Calculated properties

1. CsCl-type SiRu (space group Pm-3m), -1.6% biaxial strain in the (001) plane: PBEsol average volume per atom 12.0 Å³/atom